Calculated properties

We ran r2SCAN+rVV10 with HSE06 band edges on hexagonal InGaO3(10-10) covered by CrB-type TaB(010) (remark: this method failed a lab check: a barrier's change between two metals on one substrate) and found that its electron barrier is 0.15 eV and its hole barrier is 3.15 eV.